First-principles data

| Formula | Symmetry | Case | Theory | E_f [eV per atom] | lab value |
|---|---|---|---|---|---|
| BaY2TiO6 | Pnma, no. 62 | - | r2SCAN | -3.6 | - |
| LaYO3 | Cm, no. 8 | - | r2SCAN | -3.7 | - |
| BaGa5Si3 | Pmm2, no. 25 | - | r2SCAN | -0.1 | - |
| LaCo2As3 | Pbcm | - | r²SCAN+rVV10 | -0.6 | - |
| Se | P41 | - | r²SCAN+rVV10 | 0.1 | Se (amorphous, vitreous): formation enthalpy 5 kJ/mol (298 K) |
| CuAlS2 | P-42m, no. 111 | - | r2SCAN | -0.8 | - |
| LaBi3O6 | P2/c, no. 13 | - | r²SCAN+rVV10 | -1.9 | - |
| LiMg8Mn2ScV3O15 | P1, no. 1 | - | r²SCAN+U | -2.7 | - |
| La3Rh2Pt | P6322, no. 182 | - | r2SCAN | -1.0 | - |
| Y2SbS3 | P-3m1, no. 164 | - | r²SCAN+rVV10 | -1.9 | - |
| TiV2S7 | P-1 | - | r²SCAN+rVV10 | -1.1 | - |
| YCuS2 | P3m1 | - | r2SCAN | -1.6 | - |
| Ca4SnBi4 | Fd-3m, no. 227 | - | r2SCAN | -0.7 | - |
| V5O8 | Pbca, no. 61 | - | r²SCAN+U | -2.5 | - |
| Sr2CrRuO6 | R-3 | - | r2SCAN | -2.4 | - |
| Zr6Nb3C2N7 | P-6m2 | - | r2SCAN | -1.5 | - |
| MgWAg2 | Pmma, no. 51 | non-spin-polarized | r2SCAN | -0.1 | - |
| NiIn4C2 | P21/m, no. 11 | - | r2SCAN | 0.0 | - |
| SrHf2CoP4 | Cmmm, no. 65 | - | r2SCAN | -1.1 | - |
| Mn2GeTaSe6 | Pm | - | r²SCAN+rVV10 | -0.7 | - |
| BBi | P21/m, no. 11 | - | r²SCAN+rVV10 | 0.1 | - |
| In2Al | P21/c, no. 14 | - | r2SCAN | 0.0 | - |
| Cs3PrN2 | P-421m, no. 113 | - | r2SCAN | -0.5 | - |
| Lu2RuO5 | C2/c, no. 15 | - | r2SCAN | -2.8 | - |
| Hf5Ti2B2 | P-6m2, no. 187 | - | r2SCAN | -0.3 | - |
| Sr2YMn2FeO9 | P-3c1, no. 165 | - | HSE06 | -2.4 | - |
| ScZn2Ge3 | P3m1, no. 156 | - | r2SCAN | -0.3 | - |
| Cu2AgIn3 | Pmma, no. 51 | - | r2SCAN | 0.0 | - |
| BiMoS3 | P1, no. 1 | - | r²SCAN+rVV10 | -0.7 | - |
| KCr3O8 | P21/c | - | r²SCAN+U | -1.9 | - |
| FeAlW2O6F6 | R3, no. 146 | - | r²SCAN+U+rVV10 | -2.7 | - |
| YAsO4 | Cmcm, no. 63 | - | r2SCAN | -2.5 | - |